Formula	Case	Method	Remark	Result
CH₃C(C)C(C)CH₂* → CH₂C(C)C(C)CH₂* + H* on Al/Ru-terminated RuAl(110)	-	optB88-vdW//rev-vdW-DF2	the same calculation in rev-vdW-DF2 missed its lab check	activation barrier relative to the adsorbed reactant 0.77 eV
SiCl₄(a) → SiCl₃(a) + Cl(a) on the Rh(100) facet	-	optB88-vdW//rev-vdW-DF2	the same calculation in rev-vdW-DF2 missed its lab check; the saddle is mainly another motion than the bond's breaking; further bonds break past the saddle	activation barrier relative to the adsorbed reactant 0.13 eV; apparent activation energy relative to the gas-phase reactant -0.58 eV
bond-breaking step CH₃CH₂I* → C₂H₅* + I* on iodine-precovered molybdenum (110), 5.3 I nm⁻²	surface cell area 1.12 nm²	rev-vdW-DF2	this method missed its lab check on clean surfaces' barriers	activation barrier relative to the adsorbed reactant 0.61 eV; ΔΔE_TS (covered − clean, each vs. gas phase) 1.00 eV
AlH(CH₃)₂* ⟶ AlH(CH₃)* + CH₃* on Al/Ni-terminated NiAl(110) with an acetylacetonate areal density of 2.4 per nm²	1.64 nm² cell, acac: acetylacetonate	rev-vdW-DF2	this method missed its lab check on clean surfaces' barriers; an adsorbed state may be short-lived	activation barrier relative to the adsorbed reactant 0.38 eV